Simulation summary

Sc2InGe2 (P4/mbm) by r²SCAN => unscreened intraband plasma energy 3.36 eV, minimum unscreened plasma energy over polarizations 3.18 eV, lowest plasmon frequency 15.02 eV, percentage of solar radiation absorbed by an opaque slab 44 %, light transmittance τ_v of a 10 nm layer 18 %, spectral extent of optical hyperbolicity 0.00 eV
Ba3 Ga5 (Cmcm, no. 63) by r²SCAN => unscreened intraband plasma energy 2.58 eV, minimum unscreened plasma energy over polarizations 1.94 eV, lowest plasmon frequency 10.54 eV, percentage of solar radiation absorbed by an opaque slab 51 %, light transmittance τ_v of a 10 nm layer 26 %, spectral extent of optical hyperbolicity 0.00 eV
Co5 Pt1 (P4/mmm, no. 123) by r²SCAN => unscreened intraband plasma energy 6.83 eV, minimum unscreened plasma energy over polarizations 6.05 eV, plasmonic figure of merit −ε′/ε″ at 633 nm 0.41, percentage of solar radiation absorbed by an opaque slab 29 %, light transmittance τ_v of a 10 nm layer 19 %, spectral extent of optical hyperbolicity 0.00 eV
Nb1 Pd9 Zn2 (P4/mmm, no. 123) by r²SCAN => unscreened intraband plasma energy 3.80 eV, minimum unscreened plasma energy over polarizations 2.72 eV, plasmonic figure of merit −ε′/ε″ at 633 nm 0.15, percentage of solar radiation absorbed by an opaque slab 37 %, light transmittance τ_v of a 10 nm layer 14 %, spectral extent of optical hyperbolicity 0.00 eV
Ir1 Ni3 Te8 (C2/m, no. 12) by r²SCAN+rVV10 => unscreened intraband plasma energy 3.29 eV, minimum unscreened plasma energy over polarizations 2.91 eV, lowest plasmon frequency 18.77 eV, plasmonic figure of merit −ε′/ε″ at 633 nm 0.31, percentage of solar radiation absorbed by an opaque slab 39 %, light transmittance τ_v of a 10 nm layer 26 %
Cu4 Pt3 (Imm2, no. 44) by r²SCAN => unscreened intraband plasma energy 5.26 eV, minimum unscreened plasma energy over polarizations 3.64 eV, plasmonic figure of merit −ε′/ε″ at 633 nm 0.62, percentage of solar radiation absorbed by an opaque slab 30 %, light transmittance τ_v of a 10 nm layer 24 %, spectral extent of optical hyperbolicity 0.00 eV
C1 Nb6 P2 (P21/c, no. 14) by r²SCAN => unscreened intraband plasma energy 2.63 eV, minimum unscreened plasma energy over polarizations 2.26 eV, lowest plasmon frequency 21.06 eV, percentage of solar radiation absorbed by an opaque slab 40 %, light transmittance τ_v of a 10 nm layer 19 %, spectral extent of optical hyperbolicity 0.00 eV
Ge1 Nb1 Rh1 (P-6m2, no. 187) by r²SCAN => unscreened intraband plasma energy 3.15 eV, minimum unscreened plasma energy over polarizations 2.61 eV, lowest plasmon frequency 21.43 eV, percentage of solar radiation absorbed by an opaque slab 43 %, light transmittance τ_v of a 10 nm layer 12 %, spectral extent of optical hyperbolicity 0.00 eV